Computed values

According to RPBE//rev-vdW-DF2, an adlayer of MoCp on Mo(111) (A = 1.2 nm²) (remark: not checked against measurements) has an average formation energy per adsorbate at a coverage of 0.8 nm⁻², relative to bulk Mo and gas-phase CH4 and H2 of 4.63 eV, an average formation energy per adsorbate at a coverage of 1.7 nm⁻², relative to bulk Mo and gas-phase CH4 and H2 of 4.83 eV, an average formation energy per adsorbate at a coverage of 2.5 nm⁻², relative to bulk Mo and gas-phase CH4 and H2 of 5.14 eV and an average formation energy per adsorbate at a coverage of 3.3 nm⁻², relative to bulk Mo and gas-phase CH4 and H2 of 5.31 eV. At the rev-vdW-DF2 level, CN(ads) on CoAl(110), mixed Al–Co termination (A = 0.91 nm²) (remark: not checked against measurements; may be far too high, as forms that rebuild the surface were set aside) shows a ΔEf per adsorbate at θ = 12.1 nm⁻² (ref. CH4(g), NH3(g), H2(g)) of 2.97 eV. According to rev-vdW-DF2, O/Ir(211) adlayer system with atomic O (A = 1.09 nm²) has a mean reaction energy per adsorbate for forming the adlayer from O2(g), at 0.9 nm⁻² of -2.63 eV, a mean reaction energy per adsorbate for forming the adlayer from O2(g), at 3.7 nm⁻² of -2.36 eV, a mean reaction energy per adsorbate for forming the adlayer from O2(g), at 5.5 nm⁻² of -2.07 eV, a mean reaction energy per adsorbate for forming the adlayer from O2(g), at 7.3 nm⁻² of -1.91 eV, a mean reaction energy per adsorbate for forming the adlayer from O2(g), at 9.1 nm⁻² of -1.76 eV and a mean reaction energy per adsorbate for forming the adlayer from O2(g), at 11.0 nm⁻² of -1.68 eV. According to optB88-vdW//rev-vdW-DF2, P-covered CoSi2(110) surface with Co/Si termination (atomic P adlayer) (A = 1.21 nm²) (remark: not checked against measurements; lies above a mixture of thinner and denser layers in rev-vdW-DF2) has an average formation energy per adsorbed species at 7.4 per square nanometre, relative to PH3 and H2 in the gas phase of -0.78 eV.